Simulation summary

Calculations on niobium substituting for zirconium (Nb_Zr) in Mg3Zr2 [R-3m] (1 in 14) with DFT-r2SCAN yield a lattice parameter a of 3.212 angstrom, a unit-cell parameter c of 38.73 angstrom, an average distance from the dopant site to its 12 nearest neighbors of 3.146 angstrom and a ΔV/V (per-atom volumes) of -1.071 %.

With DFT-r2SCAN, we obtain for mercury substituting for indium (Hg_In) in Ga2In6O8Pt [Fm-3m] (1 in 12) a lattice parameter a of 10.06 angstrom, an average distance from the dopant site to its 5 nearest neighbors of 2.469 angstrom and a ΔV/V (per-atom volumes) of 0.793 %.

With DFT-HSE06, we obtain for the (100) surface of TiTa2Ge2 [P4/mbm] (13.4 Å film) a vacuum work function of 4.27 eV.

Calculations on KLi2Sb [Pmmn] with MACE-MPA-0 (machine-learned potential) yield a cell volume per atom of 27.8 A^3/atom.

With SevenNet-0 (machine-learned potential), we obtain for cadmium substituting for zinc (Cd_Zn) (site 1 of 2) in CrZn6 [I4/mmm] (1 in 24) a ΔE_sub of 0.34 eV.

With OFR2, we obtain for Nb substituting for Hf (site 1 of 2) in Hf3ZrC4 [P4/mmm] (1 in 12) (remark: doubtful: it includes the strain energy of another functional's geometry) a ΔE_sub of 0.67 eV.

Calculations on Au2GaSn2 [Cmc21] with DFT-HSE06 yield a calculated VBM–CBM gap of 0.00 eV.

Calculations on AlGaSe8W2 [Cm] with DFT-HSE06 yield a calculated VBM–CBM gap of 0.00 eV.

With DFT-r2SCAN, we obtain for Au3Se4V [P-43m] a lattice parameter a of 6.013 angstrom.

With DFT-PBEsol, we obtain for PtSc6Se5 [C2/m] a bulk modulus B of 83 GPa.

With vdW-DF3-opt2, we obtain for Sc2Pt3Sn [P-3m1] (remark: doubtful: it includes the strain energy of another functional's geometry) a formation enthalpy of -1.03 eV atom⁻¹.

Calculations on the (110) facet of CoFeGaSi [F-43m] (7.9 Å film) with DFT-PBEsol yield a vacuum work function of 4.96 eV.

Calculations on phosphorus substituting for oxygen (P_O) (5-fold site) in Ca5Ir3O12 [P-62m] (1 in 24) with DFT-PBEsol yield a ΔE_sub of 5.81 eV.

Measurements on O2Te (P41212) find an optical gap of 3.5 eV. With CAM-B3LYP, we obtain for gamma-O2Te a calculated maximum gap around the Fermi energy of 7.236 eV and a calculated occupied-unoccupied gap of 7.236 eV.

Calculations on the (11-20) surface of HfPd4Al3 [R-3m] (6.6 Å film) with DFT-PBEsol yield an electronic density of states near the Fermi level (within about 0.2 eV) of 0.425 states/eV per atom.

Calculations on a two-dimensional structure of Ge4SSe3 [P21/m] (2 layers) with rVV10 yield a cleavage energy E_cl of 0.51 J/m^2.

With DFT-r2SCAN, we obtain for germanium substituting for tin (Ge_Sn) in CSi6Sn [P3m1] (1 in 4) a lattice parameter a of 3.740 angstrom, a unit-cell parameter c of 12.51 angstrom, a mean shortest interatomic distance from the doping site of 2.028 angstrom and a ΔV/V (per-atom volumes) of -1.272 %.

Calculations on GeSi [Cm] with HSE06@PBE yield a calculated minimum direct energy gap of 1.592 eV.

With DFT-r2SCAN, we obtain for a neutral iridium-on-hafnium antisite (Ir_Hf) (site 1 of 2) in Co2GaHf2InIr2 [P-4m2] (32-atom cell) an electronic density of states near the Fermi level (within about 0.4 eV) of 0.347 states/eV per atom, a spin polarization ratio near the Fermi energy of 33.09 %, a total magnetic moment per cell of 10.72 μB and a maximum site-projected spin moment of 1.558 μB.

With DFT-r2SCAN, we obtain for the (100) facet of F4La2S2Sr [I4/mmm] (4.0 Å film) a calculated minimum direct energy gap of 3.812 eV.

Calculations on Fr2Se3 [Cmc21] with DFT-HSE06 yield a calculated VBM–CBM gap of 1.74 eV.

Calculations on CdSe3Zn2 [Cc] with DFT (LDA) yield a calculated minimum direct energy gap of 0.701 eV.

Calculations on Ir2SSb2Te [P21] with MS2 (remark: doubtful: it includes the strain energy of another functional's geometry) yield a formation energy referenced to the P213 phases of IrSbTe and IrSbS of 63.49 meV atom⁻¹.

With DFT-PBEsol, we obtain for the (110) facet of AgHfPd2 [P4/mmm] (12.0 Å film) an E_surf of 1.55 J/m^2.

Calculations on BaF6Mo [R-3] with DFT-r2SCAN yield a spin polarization ratio near the Fermi energy of 100 % and a maximum site-projected spin moment of 1.295 μB.

With DFT-r2SCAN, we obtain for the (10-10) facet of InLa3Mg3Pd2 [P-62m] (19.6 Å film) an electronic density of states near the Fermi level (within about 0.2 eV) of 0.738 states/eV per atom.

With DFT-r2SCAN, we obtain for K2Li2S4Th [C2/m] a lattice parameter a of 14.98 angstrom, a unit-cell edge length b of 4.152 angstrom and a unit-cell parameter c of 7.534 angstrom.

Calculations on the (111) facet of Br6Rb2Zr [Fm-3m] (12.3 Å film) with GW (G0W0 from r2SCAN) yield a calculated minimum direct energy gap of 5.781 eV.

Calculations on the (110) facet of Heusler Co2FeGa (4.0 Å film) with DFT-HSE06 yield a net magnetization of 1.66 μB/atom.

Calculations on a (100) film of Ba2CdB2O6 (about 8 Å thick, with Pb for the outermost Ba) with DFT-HSE06 yield a calculated minimum direct energy gap of 4.332 eV.

Calculations on gold substituting for rhodium (Au_Rh) in Co2RhTi [P4/mmm] (1 in 8) with DFT-HSE06 (remark: doubtful: it includes the strain energy of another functional's geometry) yield a ΔE_sub of 0.68 eV.

Calculations on Mg2O3Zn [P2/m] with SevenNet-l3i5+D3(BJ) (machine-learned potential) yield a formation enthalpy of -2.35 eV atom⁻¹.